DFT results

When N(O)–Sr(Zr) in monoclinic ZrO2 (charge +2, spin 1/2, on the O site with 3 Zr at a mean 2.09 Å, about C1 symmetry, nucleus: O with 1 N at 1.34 Å and 3 Zr at 2.29 to 2.61 Å, 1.34 Å from the atom with the most spin) is calculated with r²SCAN on HSE06 geometries (remark: in a test radical the isotropic part was over 25% off the all-electron value), the isotropic ¹⁷O hyperfine constant A_iso is -31.9 MHz and the anisotropic ¹⁷O hyperfine coupling constant b (A∥ = a + 2b) is -32.8 MHz.
We ran r²SCAN on HSE06 geometries on Hf(Al)–Mg(Al) in theta-Al2O3 (charge -1, spin 1/2, on the Al site with 6 O at a mean 1.93 Å and the Al site with 6 O at a mean 1.93 Å, about C1 symmetry, nucleus: O with 3 Al at 1.78 to 1.83 Å, 3.18 Å from the atom with the most spin) (remark: in a test radical the isotropic part was over 25% off the all-electron value) and found that its isotropic ¹⁷O hyperfine constant A_iso is -106 MHz and its anisotropic ¹⁷O hyperfine coupling constant b (A∥ = a + 2b) is -9.86 MHz.
When Ti on Hf's site next to interstitial N in monoclinic HfO2 (P21/c) (charge 0, spin 1/2, about C1 symmetry, nucleus: O with 1 N at 1.32 Å, 1 Ti at 1.94 Å and 2 Hf at 2.54 to 2.81 Å, part of the defect, 1.32 Å from the atom with the most spin) is calculated with HSE06 (remark: this charge is never the stable one), the isotropic ¹⁷O hyperfine constant A_iso is -32.2 MHz, the anisotropic ¹⁷O hyperfine coupling constant b (A∥ = a + 2b) is -61.7 MHz, the C_Q(¹⁷O) is -8.19 MHz, the EFG asymmetry parameter η is 0.49, the Voronoi spin population of the atom is 0.348 electrons and the site-projected net spin of s character (PAW sphere) is 0.006 electrons.
When C on O's site next to C on O's site in HfZrO4 (Pc) (polar orthorhombic phase, Hf and Zr in alternate (001) planes, charge +1, spin 1/2, on the O site with 2 Hf and 2 Zr at a mean 2.19 Å and the O site with 2 Hf and 2 Zr at a mean 2.19 Å, about C1 symmetry, nucleus: O with 2 Hf at 2.05 to 2.12 Å and 1 Zr at 2.06 Å, 2.71 Å from the atom with the most spin) is calculated with r²SCAN on HSE06 geometries (remark: this charge is never the stable one; in a test radical the isotropic part was over 25% off the all-electron value), the isotropic ¹⁷O hyperfine constant A_iso is -10.4 MHz and the anisotropic ¹⁷O hyperfine coupling constant b (A∥ = a + 2b) is -4.12 MHz.
We ran HSE06 on Li(Mg)–Va(O) in MgO (charge 0, spin 1/2, about C4v symmetry, nucleus: O with 6 Mg at 2.09 to 2.11 Å, 4.66 Å from the atom with the most spin, mean of 4 alike) and found that its isotropic ¹⁷O hyperfine constant A_iso is -1.30 MHz, its anisotropic ¹⁷O hyperfine coupling constant b (A∥ = a + 2b) is -0.14 MHz, its C_Q(¹⁷O) is -0.05 MHz and its Voronoi spin population of the atom is 0.001 electrons.
We ran DD-PBE0 on HSE06 geometries on Cd(Si) in alpha-quartz SiO2 (charge +1, spin 3/2, about C1 symmetry, nucleus: O with 2 Si at 1.61 to 1.63 Å, 5.04 Å from the atom with the most spin) (remark: a lower, rearranged state exists) and found that its isotropic ¹⁷O hyperfine constant A_iso is -3.54 MHz, its anisotropic ¹⁷O hyperfine coupling constant b (A∥ = a + 2b) is -4.93 MHz, its C_Q(¹⁷O) is -5.33 MHz and its Voronoi spin population of the atom is 0.074 electrons.